Computed values

Crystal, System, Theory, Remark, "Log10 of the reaction probability per collision from the gas (300 °C, if the layer doesn't block it)"
reaction HCOOH* → HCO* + OH* on Ir(111) precovered with 2.5 Me-amd per nm², "1.61 nm² cell, Me-amd: N,N'-dimethylacetamidinate", harmonic transition-state theory on RPBE//rev-vdW-DF2, any barrier to entering the layer is left out, -11.6
reaction Rh(MeCp)(chd)* → Rh(cyclo[C(CH2)CHCHCHCH])(chd)* + H* on Rh(211) precovered with 1.7 (MeCp) per nm², "1.78 nm² cell, chd: 1,3-cyclohexadiene", harmonic transition-state theory on optB88-vdW//rev-vdW-DF2, "the same calculation in rev-vdW-DF2 missed its lab check on clean surfaces' barriers; the layer has a lower arrangement that the search missed; may be too fast, as any rise to the separated fragments isn't counted", 0.0
"loss of one H atom from adsorbed NH3 to the Mo(321) surface, leaving NH2* and H*, at a NH precoverage of 14.4 per nm²", surface cell area 1.11 nm², harmonic transition-state theory on optB88-vdW//rev-vdW-DF2, the same calculation in rev-vdW-DF2 missed its lab check on clean surfaces' barriers; the search may have missed a lower arrangement of the layer; any barrier to entering the layer is left out, -1.2
"loss of one Cl atom from adsorbed RuCl4 to the Ru(0001) surface, leaving RuCl3* and Cl*, at a C2H5 precoverage of 4.9 per nm²", surface cell area 1.02 nm², harmonic transition-state theory on RPBE//rev-vdW-DF2, "the layer has a lower arrangement that the search missed; the barrier may be too high, as the path starts above the reactants' lowest state; the layer rearranges into a higher form than its reference, and a lower one may exist; the search may have missed a lower arrangement of the layer; any barrier to entering the layer is left out; may be too fast, as any rise to the separated fragments isn't counted", -4.2